Calculated properties

W-doped β-Ga2O3 (C2/m, 1.67% of Ga sites substituted, 6.3×10²⁰ cm⁻³), periodic array of neutral dopants, site beside 6 O, at the undoped r2SCAN lattice, site symmetry m by DFT-r2SCAN (remark: not checked against measurements) → average W nearest-neighbor distance 2.089 Å, smallest interatomic separation between W and its nearest neighbors (NN) 2.053 Å, longest bond length around W 2.131 Å, W offset from the regular lattice position 0.03 Å, magnetic moment per dopant atom 2.82 μB, mean bond distance between the atom to be replaced and its first neighbours in the perfect host crystal 1.998 Å
W-doped β-Ga2O3 (C2/m, 8.33% of Ga sites substituted, 3.2×10²¹ cm⁻³), periodic array of neutral dopants, site beside 6 O, at the undoped r2SCAN lattice, site symmetry m by DFT-r2SCAN (remark: not checked against measurements) → average W nearest-neighbor distance 2.092 Å, smallest interatomic separation between W and its nearest neighbors (NN) 2.058 Å, longest bond length around W 2.127 Å, W offset from the regular lattice position 0.02 Å, magnetic moment per dopant atom 2.95 μB, mean bond distance between the atom to be replaced and its first neighbours in the perfect host crystal 1.998 Å